Compound  Space group  Functional  Result
F6PdRaSr  Aea2  r2SCAN  hole effective mass along b 14 m_e; a-axis hole effective mass 14 m_e
Cl2Cs3F5Hg2  I4/mmm  HSE06  calculated band gap Eg 3.03 eV
Bi3La6Sb2Se  C2/m  r²SCAN+rVV10  La 5d projected DOS at the Fermi level (states/eV per La atom) 0.34; La 4f projected DOS at the Fermi level (states/eV per La atom) 0.049; Bi 6s projected DOS at the Fermi level (states/eV per Bi atom) 0.001; Bi 6p projected DOS at the Fermi level (states/eV per Bi atom) 0.066; Sb 5s projected DOS at the Fermi level (states/eV per Sb atom) 0.001; Sb 5p projected DOS at the Fermi level (states/eV per Sb atom) 0.060
C21H25NO6  P1  HSE06  calculated minimum direct energy gap 4.35 eV; calculated band gap in the presence of spin-orbit coupling 4.35 eV